First-principles data

Pm-3m LaZn(110)/P6<sub>3</sub>mc GaN(11-20) interface
functional: r2SCAN+rVV10
shortest distance across: 2.09 Å
interface dipole: -1.24 eV

1L-PtSe<sub>2</sub>/ZrSiSe interface
functional: r2SCAN+rVV10 with HSE06 band edges
remark: this method failed a lab check: a barrier's change between two contacts, against spectra
electron barrier: 0.921 eV
hole barrier: 0.821 eV

GaN channel with an a-Ta<sub>0.7</sub>B<sub>0.3</sub>O<sub>2.2</sub> dielectric
functional: dielectric-dependent PBE0
remark: a learned potential made the glass
calculated insulator gap: 6.00 eV

Zr<sub>2</sub>InN MAX phase
functional: DFT-r2SCAN
volume: 17.5 Å³ per atom

NbZr gate on a-ZrO<sub>2</sub>
functional: DFT-r2SCAN
remark: a learned potential made the glass
work function of the parted electrode: 3.51 eV
unrelaxed work of separation: 4.07 J/m²

W(110) on MgO(001) (rock salt structure)
functional: r2SCAN+rVV10 with HSE06 band edges
electron barrier: 3.25 eV

P-31m PbSb2O6(10-12) on Fd-3m Si(100)
functional: r2SCAN+rVV10
work of separation: 2.35 J/m²
shortest distance across: 1.67 Å
interface dipole: 0.115 eV

Fm-3m Pd(111) on Im-3m Fe(110)
functional: r2SCAN+rVV10
work of separation: 5.02 J/m²
shortest distance across: 2.34 Å
contact potential: 0.232 eV

Cmcm SrSn(010)/I-42d SiO<sub>2</sub>(101) interface
functional: r2SCAN+rVV10 with HSE06 band edges
remark: this method failed a lab check: a barrier's change between two metals on one substrate
electron barrier: 2.01 eV
hole barrier: 5.81 eV

Pna2<sub>1</sub> BiInO<sub>3</sub>(110)/Pnma CsPbBr<sub>3</sub>(010) interface
functional: r2SCAN+rVV10
work of separation: 0.798 J/m²
shortest distance across: 2.32 Å
interface dipole: -2.23 eV

Imm2 Cu<sub>2</sub>SnTe<sub>3</sub>(010)/I4/mmm Pr<sub>2</sub>O<sub>2</sub>Te(103) interface
functional: r2SCAN+rVV10
remark: this method failed a lab check: work of separation
work of separation: 0.584 J/m²

Fm-3m NiSi<sub>2</sub>(111)/P-3m1 Er<sub>2</sub>O<sub>2</sub>Se(0001) interface
functional: r2SCAN+rVV10
shortest distance across: 1.80 Å
interface dipole: 2.52 eV

Pm-3n V<sub>3</sub>Sn(110)/P6<sub>3</sub>mc CdSe(11-20) interface
functional: r2SCAN+rVV10 with HSE06 band edges
remark: this method failed a lab check: a barrier's change between two metals on one substrate
electron barrier: -0.343 eV
hole barrier: 1.80 eV

P6<sub>3</sub>/mmc SrCuAs(10-10)/F-43m GaSb(100)
functional: r2SCAN+rVV10 with HSE06 band edges
valence offset (film less substrate): 0.379 eV
conduction offset (film less substrate): 0.289 eV

monolayer PtS2 on TaN(110)
functional: r2SCAN+rVV10
remark: the sheet didn't stay whole
unrelaxed work of separation: 3.97 J/m²
spacing: 2.16 Å
work function of the contact: 4.57 eV
change of vacuum level on adding the sheet: 0.930 eV

F-43m CdS(110)/Pn-3m Cu<sub>2</sub>O(110)
functional: r2SCAN+rVV10 with HSE06 band edges
valence offset (film less substrate): -0.819 eV
conduction offset (film less substrate): -0.661 eV